Calculated properties

| Crystal | System | Method | Remark | Result |
|---|---|---|---|---|
| Al at the Σ5 (310)/[001] symmetric tilt GB in body-centred cubic Mo | 1 solute atom per 0.78 nm² | RPBE | only its sign in r2SCAN was checked against measurements | Rice-Wang change in the work of separation per solute atom (negative if embrittling) (solute at its most stable site on either fracture surface) -0.99 eV |
| C segregated to the coincidence interface between Mo(110) and TiN(001) | A = 0.84 nm² per solute, coincidence lattice of 12:10 surface meshes, azimuthal rotation 26.2°, TiN strained by -1.9% and -4.1% | RPBE | the same calculation in r2SCAN missed its lab check; an idealized interface, with no sites tried inside the TiN; the fracture surfaces are metastable | Rice-Wang change in the work of separation per solute atom (negative if embrittling) (solute on the TiN fracture surface) 3.45 eV |
| Al-site Ag at the [001] symmetric tilt Σ5 (210) boundary in the L1₂ intermetallic Al₃Sc | 1 solute atom per 1.12 nm² | RPBE | not checked against measurements | Rice-Wang change in the work of separation per solute atom (negative if embrittling) (solute at its most stable site on either fracture surface) 0.23 eV |
| B interstitial solute at the Sigma 3 (112) symmetric tilt grain boundary with [1-10] tilt axis in CsCl-type NiAl | 1 solute atom per 0.80 nm² | RPBE | not checked against measurements | Rice-Wang change in the work of separation per solute atom (negative if embrittling) (solute at its most stable site on either fracture surface) -0.38 eV |
| interstitially dissolved O at the (011) twin boundary in NiSi of MnP type | 1 solute atom per 0.66 nm² | GGA-PBEsol | not checked against measurements | Rice-Wang change in the work of separation per solute atom (negative if embrittling) (solute at its most stable site on either fracture surface) -2.74 eV |
| aluminum at the coincidence-lattice interface of iridium (111) with the nitrogen-terminated (111) face of TiN | A = 1.02 nm² per solute, coincidence lattice of 16:13 surface meshes, azimuthal rotation 13.9°, TiN strained by 0.8% and 0.8% | RPBE | the same calculation in r2SCAN missed its lab check; an idealized interface, with no sites tried inside the TiN | Rice-Wang change in the work of separation per solute atom (negative if embrittling) (solute on the Ir fracture surface) 0.25 eV |
| Mg solute at the Σ5(210)[001] STGB in fcc Ir | 1 solute atom per 0.83 nm² | RPBE | only its sign in r2SCAN was checked against measurements; the fracture surfaces are metastable | Rice-Wang change in the work of separation per solute atom (negative if embrittling) (solute at its most stable site on either fracture surface) -0.94 eV |
| In at the coincidence interface of Cu(111) with bcc Ta(110) | one solute atom per 0.78 nm², matched at 14:10 surface cells, rotated by 10.2°, Ta strained by 3.1% and -2.7% | GGA-PBEsol | the same calculation in r2SCAN missed its lab check; an idealized interface, with no sites tried inside the Ta; the conductor would break within itself first | Rice-Wang change in the work of separation per solute atom (negative if embrittling) (solute on the Ta fracture surface) -0.40 eV |
| interstitial O at the Σ9 (221)[1-10] symmetric tilt grain boundary in fluorite CoSi2 | 1 solute atom per 1.27 nm² | RPBE | not checked against measurements | Rice-Wang change in the work of separation per solute atom (negative if embrittling) (solute at its most stable site on either fracture surface) -1.39 eV |
| O at an interstitial site of the Σ5 (310)[001] symmetrical tilt boundary in CsCl-structured RhAl | 1 solute atom per 0.84 nm² | GGA-PBEsol | not checked against measurements | Rice-Wang change in the work of separation per solute atom (negative if embrittling) (solute left where the cleavage finds it) -0.47 eV |
| fluorine at the coincidence-lattice interface of molybdenum (110) with the nitrogen-terminated (0001) face of WC-type TaN | A = 1.05 nm² per solute, coincidence lattice of 15:14 surface meshes, azimuthal rotation 0.4°, TaN strained by 1.4% and -0.7% | GGA-PBEsol | the same calculation in r2SCAN missed its lab check; an idealized interface, with no sites tried inside the TaN; the fracture surfaces are metastable | Rice-Wang change in the work of separation per solute atom (negative if embrittling) (solute on the Mo fracture surface) -3.99 eV |
| Co at the coincidence-site-lattice (CSL) interface of Cu(111) and trigonal Ta₂N(0001) with Ta termination | A = 0.72 nm² per solute, coincidence lattice of 13:9 surface meshes, azimuthal rotation 13.9°, Ta₂N strained by -1.2% and -1.2% | RPBE | the same calculation in r2SCAN missed its lab check; an idealized interface, with no sites tried inside the Ta2N; the conductor would break within itself first | Rice-Wang change in the work of separation per solute atom (negative if embrittling) (solute on the Cu fracture surface) 0.38 eV |
| lead at the Σ9 (221)[1-10] symmetric tilt grain boundary in fcc gold | 1 solute atom per 0.77 nm² | GGA-PBEsol | only its sign in r2SCAN was checked against measurements | Rice-Wang change in the work of separation per solute atom (negative if embrittling) (solute left where the cleavage finds it) -0.64 eV |
| N at the Σ13 (320)[001] symmetric tilt grain boundary in fcc Cu | 1 solute atom per 0.69 nm² | r²SCAN | only its sign was checked against measurements | Rice-Wang change in the work of separation per solute atom (negative if embrittling) (solute at its most stable site on either fracture surface) -0.43 eV; change in the work of separation per area (solute at its most stable site on either fracture surface) -0.10 J/m² |
| Cl substituting for Ni at the coincidence interface of NiAl(110) with bcc Ta(110) | Γ = 1/0.70 atoms/nm², 2:3 interface supercell, twisted by 0°, Ta lattice strained 0.1% and 0.1% | RPBE | the same calculation in r2SCAN missed its lab check; an idealized interface, with no sites tried inside the Ta; the conductor would break within itself first | Rice-Wang change in the work of separation per solute atom (negative if embrittling) (solute on the NiAl fracture surface) -2.90 eV |
| interstitial O at the (113) twin boundary in C54 TiSi2 | one solute atom per 0.72 nm², with a the shortest axis and c the longest | GGA-PBEsol | not checked against measurements; the fracture surfaces are metastable | Rice-Wang change in the work of separation per solute atom (negative if embrittling) (solute left where the cleavage finds it) -1.21 eV |
| S substituting for Al at the coincidence interface of RuAl(110) with N-terminated TiN(111) | one solute atom per 1.64 nm², matched at 13:21 surface cells, rotated by 11.3°, TiN strained by 1.7% and -1.2% | r²SCAN | this method missed its lab check; an idealized interface, with no sites tried inside the TiN; the host has moments that may be an artifact | Rice-Wang change in the work of separation per solute atom (negative if embrittling) (solute on the RuAl fracture surface) -1.14 eV; change in the work of separation per area (solute on the RuAl fracture surface) -0.11 J/m² |
| Ta solute at the Σ3 (112)[1-10] STGB in fcc Rh | 1 solute atom per 0.71 nm² | r²SCAN | only its sign was checked against measurements | Rice-Wang change in the work of separation per solute atom (negative if embrittling) (solute at its most stable site on either fracture surface) -0.38 eV; change in the work of separation per area (solute at its most stable site on either fracture surface) -0.09 J/m² |
| S substituting for Al at the metastable form of the Σ5 (310)[001] symmetric tilt grain boundary in θ-CuAl2 | one solute atom per 0.91 nm² | r²SCAN | not checked against measurements | Rice-Wang change in the work of separation per solute atom (negative if embrittling) (solute left where the cleavage finds it) 0.24 eV; change in the work of separation per area (solute left where the cleavage finds it) 0.04 J/m²; free-surface segregation energy from a substitutional site in bulk CuAl2 (negative if bound) (solute left where the cleavage finds it) -1.53 eV |
| Zr at the Σ7 (21-30)[0001] symmetric tilt grain boundary in hcp Ru | one solute atom per 0.61 nm² | r²SCAN | only its sign was checked against measurements; the host has moments that may be an artifact | Rice-Wang change in the work of separation per solute atom (negative if embrittling) (solute left where the cleavage finds it) 0.48 eV; change in the work of separation per area (solute left where the cleavage finds it) 0.13 J/m² |
| interstitial H at the coincidence interface of B20 CoSi(001) with Ru(0001) | one solute atom per 0.96 nm², matched at 5:15 surface cells, rotated by 11.6°, Ru strained by 2.5% and -1.4% | r²SCAN | this method missed its lab check; an idealized interface, with no sites tried inside the Ru; the host has moments that may be an artifact; the interface was relaxed in a higher electronic state; the conductor would break within itself first | Rice-Wang change in the work of separation per solute atom (negative if embrittling) (solute on the Ru fracture surface) -0.78 eV; change in the work of separation per area (solute on the Ru fracture surface) -0.13 J/m² |
| S_Ru substitutional defect at the Σ7 (321)[-111] symmetric tilt GB in RuAl (CsCl type) | 1 solute atom per 1.00 nm² | r²SCAN | not checked against measurements; the host has moments that may be an artifact | Rice-Wang change in the work of separation per solute atom (negative if embrittling) (solute left where the cleavage finds it) -1.68 eV; change in the work of separation per area (solute left where the cleavage finds it) -0.27 J/m²; free-surface segregation energy from a substitutional site in bulk RuAl (negative if bound) (solute left where the cleavage finds it) -3.11 eV |
| In solute atom at a CSL interface of Cu(111) and Ru(0001) | Γ = 1/0.72 atoms/nm², 13:12 interface supercell, twisted by 16.1°, Ru lattice strained -2.7% and -2.7% | RPBE | the same calculation in r2SCAN missed its lab check; an idealized interface, with no sites tried inside the Ru; the conductor would break within itself first | Rice-Wang change in the work of separation per solute atom (negative if embrittling) (solute on the Ru fracture surface) -0.76 eV |
| interfacial S at coincident Mo(110)/3C-SiC(111) (Si-terminated) | A = 0.84 nm² per solute, coincidence lattice of 6:5 surface meshes, azimuthal rotation 19.5°, SiC strained by 2.3% and 0.2% | r²SCAN | this method missed its lab check; an idealized interface, with no sites tried inside the SiC; includes a transfer of charge that parted faces wouldn't have | Rice-Wang change in the work of separation per solute atom (negative if embrittling) (solute on the SiC fracture surface) -1.67 eV; change in the work of separation per area (solute on the SiC fracture surface) -0.32 J/m² |
| interstitial C at the coincidence interface of tetragonal MoSi2(110) with Ti-terminated TiN(111) | one solute atom per 0.71 nm², matched at 4:9 surface cells, rotated by 0.1°, TiN strained by 0.9% and 0.6% | RPBE | the same calculation in r2SCAN missed its lab check; an idealized interface, with no sites tried inside the TiN; the conductor would break within itself first | Rice-Wang change in the work of separation per solute atom (negative if embrittling) (solute on the MoSi2 fracture surface) -0.56 eV |
| copper at the coincidence-lattice interface of rhodium (111) with the tantalum-terminated (0001) face of WC-type TaN | A = 1.00 nm² per solute, coincidence lattice of 16:13 surface meshes, azimuthal rotation 13.9°, TaN strained by 1.5% and 1.5% | RPBE | the same calculation in r2SCAN missed its lab check; an idealized interface, with no sites tried inside the TaN; the conductor would break within itself first | Rice-Wang change in the work of separation per solute atom (negative if embrittling) (solute on the TaN fracture surface) -0.49 eV |
| interstitial H at the (114)[1-10] symmetric tilt grain boundary in C11b WSi2 | one solute atom per 0.82 nm² | GGA-PBEsol | not checked against measurements | Rice-Wang change in the work of separation per solute atom (negative if embrittling) (solute at its most stable site on either fracture surface) -0.79 eV |
| S at the coincidence interface of Cu(111) with Al-terminated wurtzite AlN(0001) | one solute atom per 0.72 nm², matched at 13:9 surface cells, rotated by 13.9°, AlN strained by -2.2% and -2.2% | RPBE | the same calculation in r2SCAN missed its lab check; an idealized interface, with no sites tried inside the AlN; the conductor would break within itself first | Rice-Wang change in the work of separation per solute atom (negative if embrittling) (solute on the Cu fracture surface) -0.78 eV |
| Cl substituting for Si at the (114)[1-10] symmetric tilt grain boundary in C11b MoSi2 | one solute atom per 0.81 nm² | r²SCAN | not checked against measurements; the host has moments that may be an artifact; the fracture surfaces are metastable | Rice-Wang change in the work of separation per solute atom (negative if embrittling) (solute at its most stable site on either fracture surface) -4.25 eV; change in the work of separation per area (solute at its most stable site on either fracture surface) -0.84 J/m²; free-surface segregation energy from a substitutional site in bulk MoSi2 (negative if bound) (solute at its most stable site on either fracture surface) -6.32 eV |
| zinc at the coincidence-lattice interface of copper (111) with the nitrogen-terminated (0001) face of WC-type TaN | A = 0.66 nm² per solute, coincidence lattice of 4:3 surface meshes, azimuthal rotation 30°, TaN strained by -0.6% and -0.6% | r²SCAN | this method missed its lab check; an idealized interface, with no sites tried inside the TaN; the fracture surfaces are metastable | Rice-Wang change in the work of separation per solute atom (negative if embrittling) (solute on the Cu fracture surface) -0.20 eV; change in the work of separation per area (solute on the Cu fracture surface) -0.05 J/m² |
| Ti substituting for Co at the coincidence interface of Si-terminated CoSi2(111) with β-Si3N4(0001) | A = 0.49 nm² per solute, coincidence lattice of 4:1 surface meshes, azimuthal rotation 0°, Si₃N₄ strained by -1.2% and -1.2% | r²SCAN | this method missed its lab check; an idealized interface, with no sites tried inside the Si3N4; the fracture surfaces are metastable | Rice-Wang change in the work of separation per solute atom (negative if embrittling) (solute on the CoSi2 fracture surface) 0.12 eV; change in the work of separation per area (solute on the CoSi2 fracture surface) 0.04 J/m² |
| S occupying Al sites at the coincidence-lattice interface of Al₃Sc(111) against N-terminated TaN(0001) (WC structure) | A = 0.87 nm² per solute, coincidence lattice of 1:4 surface meshes, azimuthal rotation 0°, TaN strained by -1.6% and -1.6% | RPBE | the same calculation in r2SCAN missed its lab check; an idealized interface, with no sites tried inside the TaN; the fracture surfaces are metastable; the conductor would break within itself first | Rice-Wang change in the work of separation per solute atom (negative if embrittling) (solute on the Al3Sc fracture surface) -1.08 eV |